Computed values

* KAgAlF5 in Pmmm: DFT-PBE mean electron mass 0.66 m_e
* KScHf2O6 in I-42m: PBE+U (remark: doubtful) mean electron mass 4.31 m_e
* Sc2Ti2O7 in C2/m, +0.75% biaxial strain in the (010) plane: DFT-PBE mean electron mass 3.11 m_e
* AlTaO4 in C2/m, -0.75% uniaxial strain along [010]: DFT-r2SCAN (remark: doubtful) mean electron mass 1.27 m_e
* ordered Ba0.5Sr0.5MnO3 in #187: DFT-PBE (remark: not the ground state; doubtful: the gap is so narrow that the bands may be inverted) mean electron mass 0.83 m_e
* strontium bismuth niobium oxide Sr2BiNbO6 in #87, at 5 GPa: mBJ mean electron mass 0.68 m_e
* spinel CoGa2O4, +2% uniaxial strain along [110], other dimensions held: DFT-PBE mean electron mass 0.32 m_e
* Li2CdSiSe4 in #82: DFT-PBE mean electron mass 0.26 m_e
* ordered Ge0.7Si0.3 in #160: SCAN (remark: doubtful) mean electron mass 0.14 m_e
* potassium scandium zirconium oxide KScZr2O6 in #25: LAK mean electron mass 0.83 m_e
* GeSc2Sb2Te7 in #156: rev-vdW-DF2 (remark: doubtful) mean electron mass 2.00 m_e
* YNbO4 in Cmmm: DFT-PBEsol mean electron mass 0.87 m_e